CCSD(T) with measured sublimation enthalpies run on the reaction 1/2 [RhCl(PF3)2]2(g) + 1/6 (CH3)2NNH2(g) → Rh(s) + 2 PF3(g) + 1/3 HCN(g) + HCl(g) finished: ΔH_r at 298 K = 1.24 eV
CCSD(T) with measured sublimation enthalpies run on reaction Ru(C2H5)Cp(CO)2(g) + 2 CH3CH(CH3)OH(g) → Ru(s) + 2 CH3C(CH2)OH(g) + 7/2 C2H4(g) + 2 CO(g) finished: ΔH_r at 298 K = 4.07 eV
ωB97M(2) with measured sublimation enthalpies and rev-vdW-DF2's formation energy of the solid run on reaction MoOCl4(g) + 4 SiHCl3(g) + 3 H2(g) → MoSi2(s) + SiCl4(g) + SiCl3OH(g) + 9 HCl(g) (remark: the same calculation in ωB97M-V missed its lab check) finished: ΔH_r at 298 K = 0.86 eV
CCSD(T) with measured sublimation enthalpies and rev-vdW-DF2's formation energy of the solid run on the reaction Pt(CH3)2(CO)2(g) + 2 SiH3Cl(g) → PtSi(s) + SiCl2(g) + 2 CO(g) + 3 H2(g) + 2 CH3(g) finished: ΔH_r at 298 K = 2.99 eV
ωB97M-V with measured sublimation enthalpies and rev-vdW-DF2's formation energy of the solid run on the reaction Co(tmeda)Cl2(g) + 8/3 SiH4(g) → CoSi2(s) + tmeda(g) + 2/3 SiHCl3(g) + 5 H2(g), tmeda: tetramethylethylenediamine (remark: this method missed its lab check) finished: ΔH_r at 298 K = -2.02 eV
ωB97M(2) with measured sublimation enthalpies and rev-vdW-DF2's formation energy of the solid run on reaction Ti(CH3CH(CH3)O)4(g) + 5 Al(CH3)3(g) → TiAl(s) + 4 Al(CH3CH(CH3)O)(CH3)2(g) + 7/3 CH3CCH(g) + 35/6 H2(g) (remark: the same calculation in ωB97M-V missed its lab check) finished: ΔH_r at 298 K = 5.67 eV
ωB97M(2) with measured sublimation enthalpies run on the reaction 2 Al(CH3)3(g) + 5 MoO2Br2(g) → Mo(s) + 4 MoOBr2(g) + 2 AlBr(g) + 6 CO(g) + 9 H2(g) (remark: the same calculation in ωB97M-V missed its lab check) finished: ΔH_r at 298 K = 15.23 eV
ωB97M(2) with measured sublimation enthalpies and rev-vdW-DF2's formation energy of the solid run on reaction Co(CH2CHCH2)(CO)3(g) + SiH3Cl(g) → CoSi(s) + 1/2 C2H4(g) + C2H2(g) + 3 CO(g) + 3/2 H2(g) + HCl(g) (remark: the same calculation in ωB97M-V missed its lab check) finished: ΔH_r at 298 K = 5.21 eV
CCSD(T) with measured sublimation enthalpies and rev-vdW-DF2's formation energy of the solid run on Ni(CH₂CHCH₂)₂(g) + Si₂H₆(g) → NiSi₂(s) + 2 CH₃CHCH₂(g) + 2 H₂(g) finished: ΔH_r at 298 K = -3.18 eV
CCSD(T) with measured sublimation enthalpies and rev-vdW-DF2's formation energy of the solid run on reaction Ru(dmbd)(CO)3(g) + 6 AlH3(N(CH3)3)(g) → RuAl6(s) + dmbd(g) + 6 N(CH3)3(g) + 3 CO(g) + 9 H2(g), dmbd: 2,3-dimethylbutadiene finished: ΔH_r at 298 K = 0.34 eV
ωB97M(2) with measured sublimation enthalpies and rev-vdW-DF2's formation energy of the solid run on the reaction 3/2 Al(CH3CH(CH2)CH3)3(g) + CoCp2(g) → CoAl(s) + 1/2 AlCp(g) + 3/2 CpH(g) + 3/2 CH3CH(CH3)CH3(g) + 3 CH3C(CH2)CH3(g) (remark: the same calculation in ωB97M-V missed its lab check) finished: ΔH_r at 298 K = 1.18 eV
ωB97M-V with measured sublimation enthalpies run on reaction Ir(cod)Cp(g) + 26 HCOOH(g) → Ir(s) + 39 CO(g) + 43/2 H2(g) + 13 H2O(g), cod: 1,5-cyclooctadiene (remark: this method missed its lab check) finished: ΔH_r at 298 K = 24.62 eV
ωB97M-V with measured sublimation enthalpies and rev-vdW-DF2's formation energy of the solid run on reaction IrH(PF3)4(g) + Al(CH3)3(g) → IrAl(s) + 4 PF3(g) + C2H6(g) + CH4(g) (remark: this method missed its lab check) finished: ΔH_r at 298 K = -0.44 eV
ωB97M(2) with measured sublimation enthalpies and rev-vdW-DF2's formation energy of the solid run on reaction 6 Al(C2H5)3(g) + 1/2 [ScI3]2(g) → Al3Sc(s) + 3 Al(C2H5)2I(g) + 12 C2H4(g) + 6 H2(g) (remark: the same calculation in ωB97M-V missed its lab check) finished: ΔH_r at 298 K = 9.60 eV
ωB97M-V with measured sublimation enthalpies and rev-vdW-DF2's formation energy of the solid run on reaction 2 Ru(dmbd)(CO)3(g) + 3/2 Si2H6(g) → Ru2Si3(s) + 6 C2H2(g) + 6 CO(g) + 17/2 H2(g), dmbd: 2,3-dimethylbutadiene (remark: this method missed its lab check) finished: ΔH_r at 298 K = 12.85 eV
ωB97M-V with measured sublimation enthalpies and rev-vdW-DF2's formation energy of the solid run on reaction W((CH3)3CN)2(N(CH3)2)2(g) + 5 SiH2Cl2(g) → WSi2(s) + 2 CH3C(CH2)CH3(g) + 2 CH3NCH2(g) + 3 SiCl2(g) + 2 H2(g) + 4 HCl(g) + 2 NH3(g) (remark: this method missed its lab check) finished: ΔH_r at 298 K = 7.96 eV